crystal, space group, theory, bulk modulus B0 [GPa]
ZrNbN, P4/nmm, DFT-PBEsol, 215
Mg24Zn4Ni3SnO32, I4/mmm, r2SCAN+U, 169
monoclinic potassium hafnium selenide K2HfSe3, "C2/m, No. 12", r2SCAN+rVV10, 38
hexagonal barium tantalum sulfide BaTaS3, "P63/mmc, No. 194", r2SCAN+rVV10, 59
tetragonal SrCuSF, "P4/nmm, No. 129", r2SCAN+rVV10, 78
SrMg2Ag4, I4/mmm, DFT-PBEsol, 61
post-titanite CaGe2O5, -, DFT-r2SCAN, 167
Hf2AlGe3, Amm2, DFT-r2SCAN, 121
triclinic Be7NiAl8Si8N24, "P1, No. 1", DFT-r2SCAN, 219
V2Al3, C2/m, DFT-r2SCAN, 140
hexagonal scandium sulfide Sc3S4, "P63/m, No. 176", DFT-r2SCAN, 60
triclinic iron molybdenum oxide FeMoO4, "P-1, No. 2", r2SCAN+rVV10, 99
Li5Ni7O12, P1, DFT-r2SCAN, 145
monoclinic AuSi7O16, "C2, No. 5", DFT-r2SCAN, 34
tetragonal CePt2In6Sn intermetallic, "I4/mmm, No. 139", r2SCAN+rVV10, 86
monoclinic CrIn15Sb8P8, "C2, No. 5", r2SCAN+rVV10, 56